First-principles data

cubic diamond (C), substitutional cadmium by r2SCAN meta-GGA => Bader charge of the Cd atom (defect charge +2) 0.99 e, Bader charge of the Cd atom (defect charge +1) 0.95 e, Bader charge of the Cd atom (defect charge 0) 0.89 e, Bader charge of the Cd atom (defect charge -1) 0.84 e, Bader charge of the Cd atom (defect charge -2) 0.78 e
an antiparallel bilayer of PtSe2 on GaSe sliding from AbbA BaC to AbbA CbA stacking, sites lettered from the bottom, anions in capitals, strained to a common lattice by r2SCAN+rVV10 (remark: not checked against measurements) => sliding barrier (out of AbbA BaC stacking) 16.27 meV per unit cell, sliding barrier per area (out of AbbA BaC stacking) 1.359 meV/Å², sliding barrier (out of AbbA CbA stacking) 15.32 meV per unit cell
the aqueous conversion of [MoO3(C3H2O4)(H2O)]²⁻ (distorted octahedral, singlet, ligand bound by 2 carboxyl O) to [MoO3(C3H2O4)]²⁻ (trigonal bipyramidal, singlet, ligand bound by 2 carboxyl O), balanced by liquid water; ligand, in any protonation state: malonate by PBE0-D3(BJ)/SMD//B3LYP-D4 with no outer waters (remark: not checked against measurements) => standard Gibbs energy change at 25 °C -11.0 kJ/mol
the gas-phase dissociation TeOF3 → TeOF2 + F by ωB97M-V//ωB97X-D3(BJ) (remark: not checked against measurements) => bond dissociation energy at 0 K 1.93 eV
cubic SrTiO₃, carbon-on-oxygen substitution by r2SCAN with HSE06 band edges => zero phonon line (hole capture at charge -2) 2.45 eV, relaxation energy (hole capture at charge -2) 0.89 eV, mean phonon energy (hole capture at charge -2) 67 meV, lower bound on the Huang Rhys factor (hole capture at charge -2) 13.3, classical barrier to nonradiative capture (hole capture at charge -2) 0.68 eV, emission width at 300 K (hole capture at charge -2) 0.62 eV
monoclinic (P21/c) Hf0.5Zr0.5O2 with W on 6.25% of the cation sites and compensating vacancies on 3.12% of the cation sites, stress-free, one quasi-random Zr15Hf14W2O64 cell by r2SCAN+rVV10 => mean Bader charge of W 3.13 e, mean Bader charge of Hf 2.72 e, mean Bader charge of Zr 2.68 e, mean Bader charge of O -1.32 e
HBr on Mo/N-terminated β-Mo₂N(001) by optB88-vdW//rev-vdW-DF2 (remark: the same calculation in rev-vdW-DF2 missed its lab check on binding energies; some starts fell apart, so it may be short-lived) => harmonic free energy of adsorption at 10 Pa (200 °C) 0.46 eV, harmonic free energy of adsorption at 10 Pa (300 °C) 0.67 eV, harmonic free energy of adsorption at 10 Pa (400 °C) 0.88 eV
perovskite SrTiO₃ supercell of 4 formula units with 2 Ti replaced by Y and 1 O removed, unstressed, most stable arrangement identified, Pm space group, pseudo-cubic notation with a ≤ b ≤ c by PBEsol on r2SCAN+rVV10 geometries (remark: not checked against measurements) => mean Born effective charge of Sr along a 2.28 e, mean Born effective charge of Sr along b 2.54 e, mean Born effective charge of Sr along c 2.57 e, mean Born effective charge of Ti along a 5.30 e, mean Born effective charge of Ti along b 5.33 e, mean Born effective charge of Ti along c 3.46 e
gaseous SiF3(OiPr), name: trifluoro(isopropoxy)silane by binary-encounter-Bethe (BEB) theory on Hartree-Fock orbitals with an ωB97M-V threshold (remark: not checked against measurements) => total electron-impact ionization cross section at 12 eV 0.0419 Å², total electron-impact ionization cross section at 15 eV 0.407 Å², total electron-impact ionization cross section at 20 eV 2.26 Å², total electron-impact ionization cross section at 30 eV 6.59 Å², total electron-impact ionization cross section at 50 eV 11.1 Å², total electron-impact ionization cross section at 70 eV 12.7 Å²
Rh (Fm-3m), In on Rh's site by RPBE (remark: the same calculation in PBEsol missed its lab check) => relaxation volume 5.9 Å³, slope of the formation energy with tensile biaxial strain in the (111) plane -132 meV/%, slope of the formation energy with tensile strain under uniaxial stress along [100] -36 meV/%
TaN (P-6m2), Al migration by the vacancy mechanism, on N's site, paired with a vacancy of N, rich limits set by the pure elements or spontaneous vacancies, ignoring other compounds by r2SCAN meta-GGA (remark: this method missed its lab check; may not be converged with the cell's size; an upper bound; diffusion in real samples may be far faster) => activation energy of diffusion with equilibrium vacancies (Ta-rich) 5.84 eV, activation energy of diffusion with equilibrium vacancies (N-rich) 8.50 eV
gas-phase reaction SF4 → SF3 + F by PBE0-D3(BJ) => S-F distance to the leaving ligand in the reactant 1.651 Å, total Wiberg-Mayer bond order to the leaving ligand 0.60, relaxed force constant of the bond that breaks 314 N/m, Bader charge on the leaving ligand in the reactant -0.67 e, electronic dissociation energy to unrelaxed fragments 459 kJ/mol
the gas-phase dissociative ionization e⁻ + Pt(OAc)2 → Pt(OAc) + OAc⁺ (rearranged) + 2 e⁻ by PBE0-D3(BJ)//ωB97X-D3(BJ) (remark: not checked against measurements) => thermochemical threshold energy at 0 K 12.54 eV
isolated Al⁰–Ag⁰ atom pair, head-on approach along the lowest potential curve found, at the stated c.m. energy by scalar-relativistic Hartree-Fock (remark: not checked against measurements) => distance of closest approach (at 1000 eV) 0.525 Å, distance of closest approach (at 3000 eV) 0.3548 Å
vapor-phase elimination of atomic F from CF₃OCHF₂ to give CHF₂OCF₂, parent molecule: difluoromethyl trifluoromethyl ether by PBE0-D3(BJ)//ωB97X-D3(BJ) (remark: not checked against measurements) => bond dissociation energy at 0 K 5.27 eV
regular germanium-germanium bond close to the Ge(001)/nitrided GeO₂ interface, 1.1 Å into the Ge from interface 2, total charge 0, reaction: among the atoms of Ge-Ge + H2O, a step that breaks Ge-Ge and O-H and forms Ge-H and Ge-H by r2SCAN meta-GGA (remark: one path at one site in one model; a more direct path may be much lower; not checked against measurements) => forward barrier 2.10 eV, reverse barrier 1.18 eV
O-site N dopant in low-density a-InGaZnO₄ (4.75 g/cc), O site originally coordinated by Ga (1.83 Å), Zn (2.00 Å) and In (2.06 Å) by DD-PBE0 (remark: a learned potential made the glass; not checked against measurements, and a related check on crystals missed; one site in one model) => transition level below conduction band (+1/-1) 1.57 eV, transition level above valence band (+1/-1) 2.65 eV
the gas-phase dissociative ionization e⁻ + BHEt → BEt + H⁺ + 2 e⁻ by CCSD(T)//ωB97X-D3(BJ) (remark: not checked against measurements) => thermochemical threshold energy at 0 K 16.70 eV
wurtzite AlN with Sc on 16.7% of the cation sites, (0001) film at -1% biaxial strain, one quasi-random Al40Sc8N48 cell by r2SCAN meta-GGA (remark: the same calculation in r2SCAN+rVV10 missed its lab check) => optical permittivity perpendicular to c 4.56, optical permittivity along c 4.78
one chlorine atom introduced into the amorphous TaN structure, in one cell, at the most stable site, with nearby atoms Ta 2.48, Ta 2.49, Ta 2.50, N 2.71, N 2.79, N 2.81, Ta 3.02 Å away by r2SCAN meta-GGA (remark: a most stable site has a host atom moved to another place, and a lower one may have been missed; a learned potential made the glass) => Bader charge of Cl -0.71 e, rough partial volume of Cl 9.0 Å³, largest displacement of a host atom (one of N) 1.80 Å
NiAl (Pm-3m), step along [1-11] on the (110) surface, unreconstructed, one layer high, from the vicinal (5 4 -1) surface with terraces 10.5 Å wide, for the Ni atom with 12 neighbours within 2.98 Å by GGA-PBEsol => outward displacement from the bulk site (normal to the vicinal surface) 0.05 Å, mean change in its bond lengths from the bulk 0.3 %, centre of its occupied d states (relative to the Fermi level) -2.12 eV
uncovered (111) face of copper, Hf atom (bonded to 4 O, and to 2 Cu of the surface) of intact adsorbed Hf(OMe)4, adsorbate coverage of 1.14 per nm² by r2SCAN+rVV10 => shortest bond length Hf-O 1.89 Å, longest bond length Hf-O 2.06 Å, shortest bond length Hf-Cu (to the surface) 2.82 Å, longest bond length Hf-Cu (to the surface) 3.12 Å, height above the adsorbate-free surface's top heavy atom 2.6 Å
the gas-phase dissociative electron attachment e⁻ + WSCl → WS⁻ + Cl by CCSD(T)//ωB97X-D3(BJ) (remark: not checked against measurements; includes a large, rough spin-orbit shift; a ground state's spin is unsure) => thermochemical threshold energy at 0 K 3.05 eV
NH₃ on fluorinated monoclinic HfO₂(001) with F_br at 7.6 nm⁻², associative (non-dissociative) adsorption at 0.95 nm⁻² by rev-vdW-DF2//r2SCAN+rVV10 (remark: not checked against measurements; one of several forms of this termination; the surface is metastable, as it has a lower form) => adsorption energy (negative if bound) -1.44 eV